Simulation summary

Formula, System, Functional, Remark, Result
amorphous HfO2, "reaction Hf-O + H2 → Hf-H + H-O of one molecule with one Hf-O bond, at one 1.91 Å bond picked for a low product, with the attacked Hf bonded to 6 O, and the leaving O to 2 Hf at an angle of 140° to the bond", PBE0-D3(BJ) on r2SCAN+rVV10 geometries, the same calculation in r2SCAN+rVV10 missed its lab check on reaction energies; a learned potential made the glass; the search is unsure in glasses with a metal; the attacked bond doesn't fully break, "reaction energy (from the free gas and the empty glass, negative if favourable) 0.01 eV"
CC(O)CC(CF2)O_ads → CCCC(CF2)O_ads + O_ads on aluminum-terminated theta-phase CuAl2(001), -, r2SCAN+rVV10//rev-vdW-DF2, not checked against measurements; the surface itself rearranges, reaction energy (each species adsorbed separately) -1.52 eV
a-BN with sp² hybridization, "reaction B-N + H2 → B-H + H-N of one molecule with one B-N bond, one bond selected for low TS and product energies, r = 1.51 Å, CN(attacked B) = 3 N, CN(leaving N) = 3 B, angles to the bond at the leaving atom 105° and 135°", r2SCAN on r2SCAN+rVV10 geometries, the same calculation in r2SCAN+rVV10 missed its lab check on reaction energies; the glass is a bond-switching model, "reaction energy (from the free gas and the empty glass, negative if favourable) -2.47 eV"
methyl-functionalized amorphous SiO2 (model of SiOCH) with 2.8 Si-CH3/nm² and 1.4 OH/nm², "reaction O-H* + GeCl4 → O-GeCl3* + HCl, 1.45 nm² surface unit cell", optB88-vdW//r2SCAN+rVV10, not checked against measurements; one patch of a glass that a learned potential made; the slab may have a lower form, reaction energy (from the separated reactants to the adsorbed products) -0.39 eV; reaction energy (from the separated reactants to the separated products) -0.03 eV; desorption energy of the gaseous product 0.36 eV
elementary step SiH_ad → H_ad + Si_ad on the Rh(111) surface in the presence of 7.9 coadsorbed CO per nm², 1.01 nm² surface supercell, r2SCAN+rVV10//rev-vdW-DF2, not checked against measurements; the slab's lower magnetic state isn't used, reaction energy (each species adsorbed separately) 0.19 eV
the reaction CH3NH* → CH3* + NH* on Ni(111), -, r2SCAN+rVV10//rev-vdW-DF2, not checked against measurements, reaction energy (each species adsorbed separately) -0.51 eV
Langmuir–Hinshelwood step H2* + Cl* → HCl* + H* on Ni/Si-terminated NiSi(111), -, r2SCAN+rVV10//rev-vdW-DF2, not checked against measurements, reaction energy (each species adsorbed separately) 0.73 eV
formation of cyclo[CH2CH2CH2CH2CH]* and H* from cyclo[CH2CH2CH2CH2CH2]* on the HfN(100) facet with Hf/N termination, -, r2SCAN+rVV10//rev-vdW-DF2, not checked against measurements; the program warned about an electronic state, reaction energy (each species adsorbed separately) -0.55 eV
the reaction MoO2(NH3)Br* → MoO2(HBr)(NH2)* on Mo/N-terminated β-Mo2N(001), -, rev-vdW-DF2, this method puts whole depositions too far uphill, reaction energy (each species adsorbed separately) 1.39 eV
the reaction TiCl2* → TiCl* + Cl* on Si/Ti-terminated C54-TiSi2(131) (axes a < b < c), -, optB88-vdW//rev-vdW-DF2, this method puts whole depositions too far uphill, reaction energy (each species adsorbed separately) 0.84 eV
the reaction cyclo[CH(SiI)CHCHCHCH]* → (Cp)* + SiI* on Sc/Si-terminated ScSi(010) (axes c < a < b), -, optB88-vdW//rev-vdW-DF2, not checked against measurements; the program warned about an electronic state, reaction energy (each species adsorbed separately) -2.11 eV
the reaction CHCHCHCHCCC* → CCHCHCHCCC* + H* on Mo(110), -, r2SCAN+rVV10//rev-vdW-DF2, not checked against measurements, reaction energy (each species adsorbed separately) -0.51 eV
"amorphous Si3N4 film surface with NH2 and NH site densities of 4.3 and 4.3 nm⁻², respectively", "reaction [C4H11N]* + HfCl4 → [C4H11N]·HfCl4* at a full inhibitor layer of butylamine (bound by BuNH2 → C4H11N*; 1.7 per nm²), 1.16 nm² surface unit cell", optB88-vdW//r2SCAN+rVV10, not checked against measurements; its edge-sharing tetrahedra may be unusually reactive; one patch of a glass that a learned potential made; the reference layer relaxed to a lower form; the slab has a lower form, reaction energy (from the separated reactants to the adsorbed products) -1.62 eV
the reaction Al(N(CH3)2)3* + RhF6* → Al(N(CH3)2)3F* + RhF5* on Al/Rh-terminated RhAl(110), -, RPBE//rev-vdW-DF2, this method puts whole depositions too far uphill, reaction energy (each species adsorbed separately) -3.11 eV
BHOC(CH3)(CHC(CH3)(O))(ads) → BOC(CH3)(CHC(CH3)(O))(ads) + H(ads) on Ir(211), -, rev-vdW-DF2, not checked against measurements, reaction energy (each species adsorbed separately) -1.02 eV
"Si(100)-(2×1), with one Cl on each dimer atom", "reaction Cl* + Si2H6 → SiH3* + SiH3Cl, 1.18 nm² cell", ωB97M-V//r2SCAN+rVV10, not checked against measurements; the gaseous product is hardly bound there, reaction energy (from the separated reactants to the adsorbed products) -0.42 eV
AlH3* → AlH2* + H* on the Al-terminated RuAl(100) surface, -, optB88-vdW//rev-vdW-DF2, this method puts whole depositions too far uphill, reaction energy (each species adsorbed separately) 0.33 eV
otherwise clean Ge(001)-2×1, "reaction Cl* + H* → HCl(g) (recombinative desorption) at neighbouring atoms of two dimers in one row (Ge-Cl and Sn-H), 2.56 nm² cell", rev-vdW-DF2//r2SCAN+rVV10, not checked against measurements, "reaction energy (to the separated products) 1.06 eV; reaction energy (to the adsorbed products, before desorption) 0.77 eV; desorption energy of the gaseous product 0.29 eV"
Ru(0001) with a (2×2) overlayer of 0.25 ML O in hcp hollow sites, "reaction MoOCl4 → MoCl4* + O*, 1.01 nm² surface unit cell", optB88-vdW//r2SCAN+rVV10, not checked against measurements, reaction energy (from the separated reactants to the adsorbed products) -2.62 eV
MoO2Br2* → MoO2Br* + Br* on the Si-terminated Mo3Si(110) surface, -, RPBE//rev-vdW-DF2, this method puts whole depositions too far uphill, reaction energy (each species adsorbed separately) -0.27 eV
borosilicate glass with four B to 15 Si (modelled as Si30B8O72), "reaction Si-O + H2O → Si-OH + H-O of one molecule with one Si-O bond, at one 1.62 Å bond picked as typical, with the attacked Si bonded to 4 O, and the leaving O to 2 Si at an angle of 136° to the bond", PBE0-D3(BJ) on r2SCAN+rVV10 geometries, the same calculation in r2SCAN+rVV10 missed its lab check on reaction energies; the glass is a bond-switching model, "reaction energy (from the free gas and the empty glass, negative if favourable) 0.36 eV"
amorphous WO3 with 4.1 OH per nm² (a model of tungsten's native oxide), "reaction Mo(C6H6)2 → Mo(C6H6)* + C6H6, 1.46 nm² cell", HSE06-D3(BJ)//r2SCAN+rVV10, "not checked against measurements; a structure isn't fully relaxed; its electronic state is in doubt; may be too low, as electrons probably enter the slab's coarsely sampled conduction band; one patch of a glass that a learned potential made", reaction energy (from the separated reactants to the separated products) -0.73 eV
reaction Ru(Cp)* → Ru* + (Cp)* on Ru/Si-terminated CsCl-type RuSi(110), -, r2SCAN+rVV10//rev-vdW-DF2, this method puts whole depositions too far uphill, reaction energy (each species adsorbed separately) 1.57 eV
clean Si(001)-2×1 at an in-plane strain of −3.0%, "reaction P (second layer) + Si (top layer) → P (top layer) + Si (second layer) (direct exchange between the top two layers; the two bonded atoms swap places directly, with no adatom or vacancy to help), surface cell area 2.22 nm²", HSE06-D3(BJ)//r2SCAN+rVV10, not checked against measurements, "reaction energy -0.65 eV; reaction energy (to the product, at the best site found) -0.71 eV"
cleavage of Rh(CH2CHCH2)2(CH2CHCH)* into Rh(CH2CHCH2)2* and CH2CHCH* on MnP-type RhSi(011) terminated by Si (axis convention b < a < c), -, rev-vdW-DF2, this method puts whole depositions too far uphill, reaction energy (each species adsorbed separately) -0.74 eV
amorphous Ta2O5 (OH density 4.7 nm⁻²) with MoCl5 dissociatively chemisorbed as MoCl4* and Cl* (the Mo atom having extracted one surface O in the relaxed product), "reaction MoOCl4* + H2 → MoHCl4(OH)*, 1.27 nm² surface unit cell", ωB97M-V//r2SCAN+rVV10, not checked against measurements; one patch of a glass that a learned potential made; the precursor's own reaction is doubtful; the reference surface relaxed to a lower form; the slab has a lower form, reaction energy (from the separated reactants to the adsorbed products) 0.84 eV
a-Si2N2O, "reaction Si-O + H2O → Si-OH + H-O of one molecule with one Si-O bond, scission of a representative 1.64 Å bond, with 1 O and 3 N around the attacked silicon and 2 Si subtending 114° at the leaving oxygen", PBE0-D3(BJ) on r2SCAN+rVV10 geometries, the same calculation in r2SCAN+rVV10 missed its lab check on reaction energies; a learned potential made the glass; other bonds change too; the attacked bond doesn't fully break, "reaction energy (from the free gas and the empty glass, negative if favourable) 1.21 eV"
reaction SiCl* + H* → HCl* + Si* on Si-terminated hexagonal MoSi2(10-11), -, r2SCAN+rVV10//rev-vdW-DF2, not checked against measurements, reaction energy (each species adsorbed separately) 1.44 eV
"hydroxylated monoclinic ZrO2(-111), with 4.5 bridging OH per nm²", "reaction O-Zr(C5H5)(NMe2)2* + O → O-Zr(C5H5)(NMe2)(NMeCH2)* + OH (hydrogen abstraction by a radical; following O-H* + ZrCp(NMe2)3 → O-Zr(C5H5)(NMe2)2* + HNMe2; the grafted Zr is bonded to two O of the surface), 1.33 nm² cell", RPBE//r2SCAN+rVV10, not checked against measurements, reaction energy (from the separated reactants to the separated products) -1.11 eV
"bare TiN(111), ending in Ti", "etch step XeF2(g) → F (on 3 Ti) + XeF (near the surface, with no covalent bond to it) (XeF2 breaking its Xe-F bond), surface unit cell of 0.93 nm²", RPBE//r2SCAN+rVV10, not checked against measurements; its electronic state is in doubt; r2SCAN+rVV10's magnetism here may be an artefact, reaction energy (from the separated reactants to the product) -4.40 eV
SiCl2F* → SiCl2* + F* on the Si-terminated NbSi2(10-12) surface, -, optB88-vdW//rev-vdW-DF2, not checked against measurements, reaction energy (each species adsorbed separately) 0.15 eV
otherwise H-passivated Ge(001)-2×1 surface, "reaction GeH2(g) → GeH2* (addition to dangling bonds; the Ge atom bridges the two sites) at the two atoms of one dimer (bare Ge and bare Ge), surface cell area 2.56 nm²", HSE06-D3(BJ)//r2SCAN+rVV10 with a ωB97M-V cluster correction, not checked against measurements, reaction energy (from the separated reactants to the product) -2.41 eV